crystal, space group, case, theory, remark, result
"initially bare Ir(111), after adsorbing 3.9 H per nm²", -, 0.76 nm² cell, rev-vdW-DF2//r2SCAN+rVV10, r2SCAN+rVV10 missed its lab check on level shifts, φ 5.66 eV; work function change upon surface modification -0.11 eV
Nb, Im-3m, "suspended (110)-oriented film, 1.41 nm in thickness,, 6 monolayers", r²SCAN, this method missed its lab check on elements' work functions, WF 4.57 eV
amidinate adlayer of MeC(NMe)2 on CoSi(100) terminated by both Co and Si, -, "1.56 nm² cell, Me-amd: N,N'-dimethylacetamidinate", rev-vdW-DF2, "a forced packing, past saturation", eΦ at an adsorbate coverage of 5.1 per nm² 2.21 eV; average Bader charge per adsorbate at a coverage of 5.1 nm⁻² -0.72 e
Mo(110) bearing a layer of Mo adatoms, -, in-plane cell area 1.12 nm², rev-vdW-DF2, -, eΦ at an adsorbate coverage of 0.9 per nm² 4.50 eV; average Bader charge per adsorbate at a coverage of 0.9 nm⁻² -0.10 e; eΦ at an adsorbate coverage of 14.3 per nm² 4.77 eV; average Bader charge per adsorbate at a coverage of 14.3 nm⁻² -0.07 e
NiAl, Pm-3m, "free-standing 1.21 nm thick (110) film, 6 atomic layers", RPBE on rescaled r2SCAN geometries, this method missed its lab check on elements' work functions, WF 4.64 eV
"initially bare Cu(110), after adsorbing 2.8 I per nm²", -, 0.72 nm² cell, rev-vdW-DF2//r2SCAN+rVV10, r2SCAN+rVV10 missed its lab check on level shifts, φ 4.59 eV; work function change upon surface modification -0.13 eV
atomic I adlayer on Si-terminated C49-TiSi2(021) (a < c < b), -, in-plane cell area 1.36 nm², rev-vdW-DF2, -, eΦ at an adsorbate coverage of 6.6 per nm² 4.97 eV; average Bader charge per adsorbate at a coverage of 6.6 nm⁻² -0.39 e; eΦ at an adsorbate coverage of 7.4 per nm² 4.89 eV; average Bader charge per adsorbate at a coverage of 7.4 nm⁻² -0.36 e
RhSi, P213, "isolated [100] nanowire with a diameter of 0.46 nm, made, 6 atoms per unit cell, composition Rh3Si3", r²SCAN, this method missed its lab check on elements' work functions; partly reconstructed from the ideal cut, WF 4.48 eV
Ru, P63/mmc, "isolated [2-1-10] nanowire with a diameter of 1.51 nm, made, 36 atoms in one repeat length", PBEsol on rescaled r2SCAN geometries, this method missed its lab check on elements' work functions, WF 4.85 eV
atomic Cl adlayer on Al-terminated RuAl(100), -, in-plane cell area 1.07 nm², rev-vdW-DF2, the surface itself rearranges; at best metastable in rev-vdW-DF2, eΦ at an adsorbate coverage of 12.1 per nm² 6.04 eV; average Bader charge per adsorbate at a coverage of 12.1 nm⁻² -0.78 e
adsorbed layer of N atoms on Hf/N-terminated HfN(100), -, in-plane cell area 1.03 nm², rev-vdW-DF2, "the surface itself rearranges; the program warned about an electronic state; may be far too high, as forms that rebuild the surface were set aside", eΦ at an adsorbate coverage of 5.8 per nm² 5.38 eV; average Bader charge per adsorbate at a coverage of 5.8 nm⁻² -1.17 e; eΦ at an adsorbate coverage of 7.8 per nm² 4.73 eV; average Bader charge per adsorbate at a coverage of 7.8 nm⁻² -1.13 e; eΦ at an adsorbate coverage of 9.7 per nm² 5.01 eV; average Bader charge per adsorbate at a coverage of 9.7 nm⁻² -1.11 e
NH adsorbed on Rh(211), -, in-plane cell area 1.07 nm², rev-vdW-DF2, -, eΦ at an adsorbate coverage of 0.9 per nm² 4.89 eV; average Bader charge per adsorbate at a coverage of 0.9 nm⁻² -0.52 e; eΦ at an adsorbate coverage of 3.7 per nm² 4.25 eV; average Bader charge per adsorbate at a coverage of 3.7 nm⁻² -0.55 e; eΦ at an adsorbate coverage of 5.6 per nm² 3.95 eV; average Bader charge per adsorbate at a coverage of 5.6 nm⁻² -0.57 e
TiSi, Pnma, "suspended (001)-oriented film, 0.75 nm in thickness,, 12 atomic planes, top and bottom Si/Ti-terminated and truncated 1.13 Å above the next Si/Ti plane", RPBE on rescaled r2SCAN geometries, this method missed its lab check on elements' work functions, WF 3.77 eV
adsorbate layer of CH3O on Al3Ta(110) with Al termination, -, in-plane cell area 1.4 nm², rev-vdW-DF2, "the surface itself rearranges; may be far too high, as forms that rebuild the surface were set aside", eΦ at an adsorbate coverage of 11.5 per nm² 2.52 eV; average Bader charge per adsorbate at a coverage of 11.5 nm⁻² -0.91 e; eΦ at an adsorbate coverage of 12.9 per nm² 2.37 eV; average Bader charge per adsorbate at a coverage of 12.9 nm⁻² -0.90 e
pseudomorphic W/Rh(111), -, 1 monolayer, r2SCAN+rVV10, the slab's magnetism may be an artefact, "work function (WF) 5.72 eV; d_min between first-ML atoms and substrate Rh 2.64 Å; Bader atomic charge averaged over the first layer 0.29 e; surface-layer spin moment per atom, magnitude, from Hirshfeld analysis 0.00 μB; top-layer ε_d relative to E_F 0.07 eV"
SiH3 adlayer on the Si-terminated MoSi2(112) surface (tetragonal phase), -, in-plane cell area 1.24 nm², rev-vdW-DF2, -, eΦ at an adsorbate coverage of 7.3 per nm² 4.92 eV; average Bader charge per adsorbate at a coverage of 7.3 nm⁻² -0.01 e; eΦ at an adsorbate coverage of 9.7 per nm² 4.79 eV; average Bader charge per adsorbate at a coverage of 9.7 nm⁻² -0.09 e
"Al(111) slab, initially bare, with Cl surface coverage of 3.6 atoms per square nanometre", -, surface area of 0.83 nm² per cell, r2SCAN+rVV10, "a rebuilt layer, which a real surface needn't reach; this method missed its lab check on level shifts", φ 5.01 eV; work function change upon surface modification 0.82 eV
"Ni(110) slab, initially bare, with H surface coverage of 17.7 atoms per square nanometre", -, surface area of 0.68 nm² per cell, rev-vdW-DF2//r2SCAN+rVV10, its electronic state is in doubt; r2SCAN+rVV10 missed its lab check on level shifts, φ 5.40 eV; work function change upon surface modification 0.62 eV
TaSi2, P6222, "suspended (0001)-oriented film, 0.44 nm in thickness,, 2 monolayers", PBEsol on rescaled r2SCAN geometries, this method missed its lab check on elements' work functions, WF 4.47 eV
"W(110) slab, initially bare, with H surface coverage of 10.6 atoms per square nanometre", -, surface area of 0.85 nm² per cell, RPBE//r2SCAN+rVV10, r2SCAN+rVV10 missed its lab check on level shifts, φ 4.37 eV; work function change upon surface modification -0.27 eV
Ag, Fm-3m, "free-standing 1.23 nm thick (100) film, 6 atomic layers", PBEsol on rescaled r2SCAN geometries, this method missed its lab check on elements' work functions, WF 4.38 eV
atomic Cl adlayer on Co(0001), -, in-plane cell area 0.85 nm², rev-vdW-DF2, -, eΦ at an adsorbate coverage of 9.4 per nm² 5.40 eV; average Bader charge per adsorbate at a coverage of 9.4 nm⁻² -0.46 e; eΦ at an adsorbate coverage of 10.6 per nm² 5.67 eV; average Bader charge per adsorbate at a coverage of 10.6 nm⁻² -0.44 e; eΦ at an adsorbate coverage of 14.1 per nm² 6.38 eV; average Bader charge per adsorbate at a coverage of 14.1 nm⁻² -0.37 e
IrAl, Pm-3m, "suspended (111)-oriented film, 0.78 nm in thickness,, 9-atomic-layer slab with two Al-terminated surfaces", PBEsol on rescaled r2SCAN geometries, this method missed its lab check on elements' work functions, WF 4.71 eV
an adlayer of CN on Co/Si-terminated CoSi2(110), -, 1.21 nm² cell, rev-vdW-DF2, -, eΦ at an adsorbate coverage of 10.7 per nm² 7.89 eV; average Bader charge per adsorbate at a coverage of 10.7 nm⁻² -0.87 e; eΦ at an adsorbate coverage of 11.5 per nm² 8.30 eV; average Bader charge per adsorbate at a coverage of 11.5 nm⁻² -0.82 e; eΦ at an adsorbate coverage of 13.2 per nm² 8.82 eV; average Bader charge per adsorbate at a coverage of 13.2 nm⁻² -0.76 e
CoAl, Pm-3m, "suspended (110)-oriented film, 1.2 nm in thickness,, slab of 6 atomic layers, ordered F adlayer (8.9 atoms/nm²) on the top surface", RPBE on rescaled PBEsol geometries, this method missed its lab check on elements' work functions, work function Φ averaged over both faces 4.88 eV
adlayer of atomic N on Ni-terminated δ-Ni2Si(100) (axes b < a < c), -, in-plane cell area 1.05 nm², rev-vdW-DF2, "the surface itself rearranges; may be far too high, as forms that rebuild the surface were set aside", eΦ at an adsorbate coverage of 7.6 per nm² 5.29 eV; average Bader charge per adsorbate at a coverage of 7.6 nm⁻² -1.55 e; eΦ at an adsorbate coverage of 9.6 per nm² 5.35 eV; average Bader charge per adsorbate at a coverage of 9.6 nm⁻² -1.56 e
Au, Fm-3m, "free-standing 0.24 nm thick (111) film, 1 atomic layer", PBEsol on rescaled r2SCAN geometries, this method missed its lab check on elements' work functions, WF 5.79 eV
layer of H(ads) on N-terminated ε-TaN(10-11), -, in-plane cell area 1.12 nm², rev-vdW-DF2, -, eΦ at an adsorbate coverage of 14.3 per nm² 4.94 eV; average Bader charge per adsorbate at a coverage of 14.3 nm⁻² -0.24 e; eΦ at an adsorbate coverage of 17.9 per nm² 4.53 eV; average Bader charge per adsorbate at a coverage of 17.9 nm⁻² -0.27 e; eΦ at an adsorbate coverage of 21.4 per nm² 5.33 eV; average Bader charge per adsorbate at a coverage of 21.4 nm⁻² -0.23 e
pseudomorphic Ni on Mo(110), -, 2 monolayers, r2SCAN+rVV10, -, "work function (WF) 4.26 eV; d_min between first-ML atoms and substrate Mo 2.48 Å; Bader atomic charge averaged over the first layer -0.26 e; surface-layer spin moment per atom, magnitude, from Hirshfeld analysis 1.04 μB; top-layer ε_d relative to E_F -1.88 eV"
CH3O adlayer on the Ni/Si-terminated NiSi(010) surface (b < a < c), -, in-plane cell area 1.16 nm², rev-vdW-DF2, -, eΦ at an adsorbate coverage of 0.9 per nm² 4.70 eV; average Bader charge per adsorbate at a coverage of 0.9 nm⁻² -0.82 e; eΦ at an adsorbate coverage of 1.7 per nm² 4.48 eV; average Bader charge per adsorbate at a coverage of 1.7 nm⁻² -0.81 e; eΦ at an adsorbate coverage of 3.5 per nm² 4.24 eV; average Bader charge per adsorbate at a coverage of 3.5 nm⁻² -0.81 e
an adlayer of atomic Br on Si-terminated Mo5Si3(110), -, 1.01 nm² cell, rev-vdW-DF2, -, eΦ at an adsorbate coverage of 8.0 per nm² 5.29 eV; average Bader charge per adsorbate at a coverage of 8.0 nm⁻² -0.50 e; eΦ at an adsorbate coverage of 9.0 per nm² 5.21 eV; average Bader charge per adsorbate at a coverage of 9.0 nm⁻² -0.47 e
TaP, I41md, "free-standing 0.65 nm diameter [110] nanowire, 10 atoms per repeat, as Ta5P5", PBEsol on rescaled r2SCAN geometries, this method missed its lab check on elements' work functions; partly reconstructed from the ideal cut, WF 4.45 eV